formula & space group & case & method & remark & result \\
\hline
a-Ga2O3 & - & O atom (neighbours Ga at 1.87 Å (which has 4 O), Ga at 1.91 Å (4 O), Ga at 1.92 Å (3 O); 3.22 Å from the defect) at an O vacancy (charge 0; the missing O was bonded to 3 Ga; nearest metals Ga at 1.4 Å, Ga at 1.7 Å, Ga at 2.5 Å, Ga at 3.3 Å and Ga at 3.4 Å), spectral broadening 1 eV, measured ZnO peak used as the energy calibration standard & LAK with a full core hole on r²SCAN geometries & such values missed their lab check; a learned potential made the glass & O K-edge absorption onset at a cross section of 0.25 Mb 532.49 eV; absorption-weighted mean photon energy ⟨E⟩ at the O K edge from 528 to 548 eV 538.88 eV; energy position of peak 1 of 3 in the O K-edge X-ray absorption near-edge structure 534.2 eV; hν at the 2nd of 3 O K-edge absorption maxima 538.0 eV; energy of the 3rd of 3 peaks in the O K-edge XAS spectrum 546.4 eV \\
amorphous In-Zn-O with In:Zn = 1:2 & - & Zn atom (bonded to 4 O; 3.40 Å from the defect) at interstitial H (charge -1; as a hydroxyl; nearest metals Zn at 2.2 Å, In at 2.5 Å, Zn at 2.5 Å, Zn at 2.6 Å and Zn at 2.7 Å) & r²SCAN & such values missed their lab check; a learned potential made the glass; it may ionize in a larger cell; metals trap two of the electrons, and in HSE06 such forms are almost never as stable as charge +1; includes a lasting rearrangement of the glass & C_Q (e²qQ/h) of ⁶⁷Zn 40.4 MHz; electric-field-gradient (EFG) asymmetry η 0.74 \\
additional O atom in a-Ni50Zr50 & - & single cell, lowest-energy configuration, local environment Zr (2.25, 2.26, 2.27, 2.34, 2.34, 2.39 Å) & r²SCAN & a most stable site has a host atom moved to another place, and a lower one may have been missed; a learned potential made the glass & Bader charge on O -1.50 e; rough estimate of the partial volume of oxygen 5.5 Å^3; maximum host-atom displacement (Ni atom) 4.19 angstrom \\
amorphous In-Zn-O with In:Zn = 1:1 & - & In atom (bonded to 5 O and 1 H; to 6 O without the defect; 2.13 Å from the defect) at an O vacancy holding one H (charge +1; as H on metal; the missing O was bonded to 2 In and 2 Zn; nearest metals Zn at 1.9 Å, In at 2.1 Å, In at 2.2 Å, Zn at 2.3 Å and Zn at 3.0 Å) & r²SCAN & such values missed their lab check, which had only other elements; a learned potential made the glass; the sign means little, as η is near 1 & nuclear quadrupole interaction constant C_Q(¹¹⁵In) 145 MHz; electric-field-gradient (EFG) asymmetry η 0.90 \\
Au interstitial in a-SiO2 & - & charge state +2, EF at midgap, averaged over the lowest-energy site of each cell & r²SCAN & not checked against measurements; a learned potential made the glass & insertion energy relative to bulk Au 6.92 eV; incorporation energy relative to an isolated Au atom 3.49 eV \\
nickel monoaluminide (NiAl) & Pm-3m, cubic & pair of substitutional Mn on the Al site and off-centre substitutional O on the Ni site, isostructural with CsCl, 108 atomic sites per supercell & PBEsol on rescaled r²SCAN geometries & not checked against measurements; may include binding to the vacancy beside O & binding energy of the lowest-energy configuration found (positive = attractive) 0.085 eV \\
surface reaction NH3_ads → NH2_ads + H_ads on Ir(111) with 9.7 × 10¹⁴ cm⁻² of preadsorbed O & - & supercell area of 1.03 nm² & harmonic transition-state theory on rev-vdW-DF2 & this method missed its lab check on clean surfaces' barriers; the layer rearranges into a higher form than its reference, and a lower one may exist; the barrier may be too high, as the path starts above the reactants' lowest state; the search may have missed a lower arrangement of the layer & log10 of the forward rate coefficient in s⁻¹ at 200 °C -5.1; log10 of the forward rate coefficient in s⁻¹ at 300 °C -2.0; log10 of the forward rate coefficient in s⁻¹ at 400 °C 0.3; log10 of the backward rate constant in site⁻¹ s⁻¹ at 300 °C and unit coverages 10.4 \\
bare Rh(111) surface & - & ordered monolayer of C6H6O (R-OH → RO* + ½ H2, R = phenyl) & rev-vdW-DF2 & not checked against measurements; a small difference, which magnifies errors; at one density or more, a ring has leant over, and binds through its carbons & reaction energy per additional molecule as coverage goes from 3.22 to 4.02 nm⁻² (negative if favourable) -2.9 eV; reaction energy per additional molecule as coverage goes from 4.02 to 4.60 nm⁻² (negative if favourable) 4.0 eV \\
a-InGaZnO (In:Ga:Zn = 1:3:6) & - & O atom (bonded to 2 In and 2 Zn; 3.31 Å from the defect) at an O vacancy holding one H (charge +1; as H on metal; the missing O was bonded to 3 In and 1 Zn; nearest metals In at 2.2 Å, In at 2.5 Å, Zn at 2.5 Å, In at 2.5 Å and In at 3.0 Å) & r²SCAN & not checked against measurements; a learned potential made the glass; without the cell's charged background, about 0.2 eV higher per unit of positive charge; with the core hole its sign may differ & initial-state oxygen 1s core-electron binding energy minus its mean value in the film without defects 0.34 eV; initial-state O 1s core-level shift (CLS) from the same atom's binding energy in the pristine structure 0.00 eV \\
short-circuited TaN(111)/Pca2_1-Hf0.5Zr0.5O2(001)/TaN(111) heterostructure with each electrode terminated by its Ta plane & - & 8 cation planes thick, ordered alloy, rock-salt TaN strained to fit the film, abrupt single-domain model, polarization counted from cubic fluorite, with 1/2 N added for each outermost cation at its top interface & LDA on r²SCAN+rVV10 geometries & not checked against measurements; an electrode reconstructed & polarisation-induced change in mean electron barrier Δφn (both interfaces, up state minus down state) -0.40 eV; net energy change on reversing the polarization from down to up 0.49 J/m2 \\
(101)-oriented α-cristobalite SiO2 with a single-silanol surface concentration of 4.9 × 10¹⁴ cm⁻² & - & O atom (bonded to C and Zr; accepting an H bond from O; one of 4 alike) of intact adsorbed Zr(OEt)4, 0.61 nm⁻² coverage & PBEsol ΔSCF on r²SCAN+rVV10 geometries & its lab check passed, but had no case like this & O 1s binding energy (referenced to the vacuum level of the adsorbate-free surface, calibrated to one measured line) 536.62 eV; O 1s chemical shift referenced to the substrate's own O 1s line -1.33 eV \\
a-InGaZnO (In:Ga:Zn = 10:1:1) & - & O atom (neighbours Ga at 1.88 Å (which has 4 O), In at 2.05 Å (5 O), In at 2.14 Å (3 O); 2.66 Å from the defect) at an O vacancy with one H 2.3 Å away (charge -1; as H on metal; the missing O was bonded to 3 In; the metals nearest to the vacant site are In at 1.5 Å, In at 1.9 Å, In at 2.3 Å, In at 3.1 Å and In at 3.5 Å) & r²SCAN & not checked against measurements; a learned potential made the glass; it may ionize in a larger cell; metals trap two of the electrons, and in HSE06 such forms are almost never as stable as charge +1; without the cell's charged background, about 0.2 eV higher per unit of positive charge; with the core hole its sign may differ & initial-state oxygen 1s core-electron binding energy minus its mean value in the film without defects 0.44 eV; initial-state O 1s core-level shift (CLS) from the same atom's binding energy in the pristine structure -0.41 eV \\
diamond cubic Si & Fd-3m & Au on Si's site next to interstitial Fe, charge -1, spin 2, about Cs symmetry, nucleus: Si with 4 Si at 2.33 to 2.36 Å, 4.74 Å from the atom with the most spin, mean of 2 alike & HSE06 & the ground state is unsure; the isotropic part lacks core polarization & isotropic hyperfine constant a(²⁹Si) -10.2 MHz; ²⁹Si anisotropic HFCC A_aniso (A∥ = A_iso + 2A_aniso) -1.58 MHz \\
a-InGaZnO (In:Ga:Zn = 2:1:1) & - & Ga atom (bonded to 5 O; 3.81 Å from the defect) at an O vacancy with one H 3.7 Å away (charge -1; as H on metal; the missing O was bonded to 1 In, 1 Ga and 1 Zn; the metals nearest to the vacant site are In at 2.2 Å, In at 2.6 Å, Ga at 3.3 Å, Zn at 3.6 Å and Ga at 3.8 Å) & r²SCAN & not checked against measurements; a learned potential made the glass; it may ionize in a larger cell; metals trap two of the electrons, and in HSE06 such forms are almost never as stable as charge +1; includes a lasting rearrangement of the glass; without the cell's charged background, about 0.2 eV higher per unit of positive charge; with the core hole its sign may differ & initial-state gallium 1s core-electron binding energy minus its mean value in the film without defects -0.18 eV; initial-state Ga 1s core-level shift (CLS) from the same atom's binding energy in the pristine structure -0.01 eV \\
clean p(2×2)-reconstructed Si0.5Ge0.5(100) surface with asymmetric dimers & - & C atom (in C2H5; bonded to 2 H and C, and to Si of the surface) of reacted GaEt3 (split into C4H10Ga (on Ge) and C2H5 (on Si)), 0.82 nm⁻² coverage & PBEsol ΔSCF on r²SCAN+rVV10 geometries & its lab check passed, but had no case like this; one random arrangement of the alloy; other products may be lower & C 1s binding energy (referenced to the vacuum level of the adsorbate-free surface, calibrated to one measured line) 288.88 eV \\
boundary diffusion of P in hcp Ru along the (10-11)[1-210] symmetric tilt boundary & - & - & PBEsol & the same calculation in r2SCAN missed its lab check & diffusion barrier of the P_RuV_Ru pair along [1-210] 2.16 eV; diffusion barrier of the P_RuV_Ru pair along [10-1-2] 2.60 eV; phosphorus interstitial or interstitialcy migration barrier in the [1-210] direction 1.40 eV; phosphorus interstitial or interstitialcy migration barrier in the [10-1-2] direction 2.67 eV \\